bixbyite In2O3 (Ia-3), Ti_In-N_O complex, charge +1, spin 1/2, on the In site with 6 O at a mean 2.19 Å, about C1 symmetry, nucleus: In with 5 O at 2.18 to 2.21 Å and 1 N at 2.28 Å, 2.28 Å from the atom with the most spin by DD-PBE0 on HSE06 geometries (remark: this charge is never the stable one) => quadrupolar coupling constant C_Q of ¹¹⁵In 168 MHz, Voronoi spin population of the atom -0.002 electrons